Within HSE06, a vacancy on the Ga site near the interface of Al2O3 and As-terminated In0.5Ga0.5As (001) (in In0.5Ga0.5As, 5.4 Å off interface 2, lower face (001) of In0.5Ga0.5As terminated by As against Al2O3, bonded to 4 As) (remark: one site in one model; the defect moves or rebonds away from this site; includes a wider rearrangement of the stack; not converged with the cell's size; this method missed its lab check; includes rebonding) is found to have a mass-weighted displacement ΔQ between the charge states (+1/-1) of 44.3 amu^½ Å.
the SiH3Cl* → SiH3* + Cl* step on Si-terminated NbSi2(10-12) at a N(CH3)2 precoverage of 3.9 nm⁻² (in-plane cell area 1.53 nm²) was studied in harmonic transition-state theory on r2SCAN+rVV10//rev-vdW-DF2 (remark: the same calculation in rev-vdW-DF2 missed its lab check on clean surfaces' barriers; an adsorbed state may be short-lived; the layer rearranges into a higher form than its reference, and a lower one may exist; only an estimate, as no saddle converged), where its log10 of the forward rate constant in s⁻¹ (200 °C) equals 9.8, its log10 of the forward rate constant in s⁻¹ (300 °C) equals 10.0 and its log10 of the forward rate constant in s⁻¹ (400 °C) equals 10.1.
The reaction Mg-O + NH3 → Mg-NH2 + H-O of one molecule with one Mg-O bond in vitreous MgSiO3 (at one 1.91 Å bond picked for a low transition state, with the attacked Mg bonded to 5 O, and the leaving O to 1 Si and 2 Mg at angles of 88° and 170° to the bond, with the molecule beside it, before it reacts) was studied in r2SCAN+rVV10 (remark: a learned potential made the glass; other bonds change too), where its distance from the attacked Mg to the leaving O equals 1.92 Å, its distance from the attacked Mg to the molecule's N equals 3.41 Å, its distance from the molecule's N to the transferred H equals 1.02 Å and its distance from the leaving O to the transferred H equals 2.16 Å.
F on O's site in hexagonal La2O3 (space group P-3m1) (on the O site with 6 La neighbours at a mean 2.73 Å, net spin 1 μB at charge 0 and 0 μB at charge -1, in a metastable form at charge -1) was studied in DD-r2SCAN (remark: such values missed their lab check), where its relaxation energy (charge 0, from the geometry of charge -1) equals 0.74 eV, its Huang Rhys factor (charge 0, from the geometry of charge -1) equals 22, its effective phonon energy (charge 0, along the 0/-1 configuration coordinate) equals 25 meV and its effective phonon energy (charge -1, along the 0/-1 configuration coordinate) equals 24 meV.
Within RPBE on r2SCAN geometries, In diffusion via vacancies in hexagonal ZrB2 (space group #191) (substituting for Zr, as a complex with a vacant Zr site) (remark: not checked against measurements; may not be converged with the cell's size) is found to have a solute-vacancy binding energy (positive if they attract) of 0.15 eV.
The reaction Pt(MeCp)Me3 → Pt(MeCp)Me2* + Me* (dissociative adsorption) on Ru(0001) surface, no adsorbates or surface termination groups (A = 1.01 nm² per surface cell) was studied in RPBE//r2SCAN+rVV10 (remark: r2SCAN+rVV10 missed its lab check on barriers; a barrierless path may exist; a higher saddle may lie on the way; a lower path may exist; the path was followed in a higher electronic state), where its activation barrier (from the adsorbed state) equals 0.43 eV.
Within HSE06 on r2SCAN geometries, an In atom (neighbours O at 2.07, 2.08, 2.14, 2.15 and 2.22 Å; nearest metal Zn at 2.98 Å; 6.47 Å from the defect) at an O vacancy holding one H (charge 0; as H on metal; the missing O was bonded to 2 Ga and 1 Zn; nearest metals Ga at 1.7 Å, Zn at 2.0 Å, Ga at 2.3 Å, Zn at 3.0 Å and Zn at 3.4 Å) in amorphous InGaZnO4 of low density (5.24 g/cm³) (remark: a learned potential made the glass; it may ionize in a larger cell; this form is never the stable one in HSE06) is found to have a net s spin on the atom (in its PAW sphere) of 0.002 electrons, a net p spin on the atom (in its PAW sphere) of 0.001 electrons and a net d spin on the atom (in its PAW sphere) of 0.001 electrons.
Within optB88-vdW//rev-vdW-DF2, AlCl2 adsorbed on Rh(111) precovered with 9.9 AlCl per nm² (1.01 nm² cell) (remark: the same calculation in rev-vdW-DF2 missed its lab check on clean surfaces; an adsorbed state may be short-lived; it binds differently on the clean surface) is found to have a change in adsorption energy from the clean surface (positive if weaker) of 1.44 eV.
Within HSE06, the (F_O–Ca_Al) defect complex in α-Al2O3 (charge -1, spin 1/2, about C1 symmetry, nucleus: F with 1 Al at 1.72 Å and 1 Ca at 2.09 Å, part of the defect, 2.66 Å from the atom with the most spin) (remark: this charge is never the stable one) is found to have a net spin on the atom (in its Voronoi cell) of 0.134 electrons, a net s spin on the atom (in its PAW sphere) of 0.009 electrons and a net p spin on the atom (in its PAW sphere) of 0.046 electrons.
Within r2SCAN+rVV10, a free-standing (001) slab of monoclinic (P21/c) ZrO2 with 6 cation layers (p(2×1), clean surfaces, 1 Y on Zr sites plus 1 H interstitial per 54 Å², dopants one cation layer below the surface) (remark: not checked against measurements) is found to have a mean effective coordination number of Y of 6.3, a mean bond length of Y of 2.309 Å, a mean Bader charge of Y of 2.24 e, a shortest distance from Y to H of 3.02 Å and a mean change in the bond vectors far from the dopants of 0.02 Å.
the aqueous Ge–Si oxidation reaction between H2O2 and the Ge(SiH3)(OH)F–SiH3 molecular cluster model of SiGe (multistep oxidation in 1 M etchant with 3 extra explicit solvent waters) was studied in r2SCAN-D4/SMD//B3LYP-D4 (remark: this method missed its lab check), where its Gibbs energy of the reactant complex relative to the separated reactants (25 °C) equals 13.5 kJ/mol, its Gibbs energy of the first intermediate relative to the separated reactants (with the bond whole, 25 °C) equals 52.6 kJ/mol, its Gibbs energy of the second intermediate relative to the separated reactants (with the bond broken and nothing in its place, 25 °C) equals 27.6 kJ/mol, its Gibbs energy of the third transition state relative to the separated reactants (Ge-O forms, O-O breaks and 3 H transfers, 25 °C) equals 39.8 kJ/mol and its Gibbs energy of the product complex relative to the separated reactants (25 °C) equals -431.2 kJ/mol.
Within HSE06 on r2SCAN+rVV10 geometries, (Ca, Ge) co-doped layered hexagonal AlN with 4.17% Ca and 4.17% Ge on the cation sites, layers held flat (σ = 0, single SQS configuration, Al44Ca2Ge2N48) (remark: not checked against measurements) is found to have a highest filled level relative to the wurtzite phase's (aligned at the anions) of 0.76 eV and a lowest empty level relative to the wurtzite phase's (aligned at the anions) of -0.09 eV.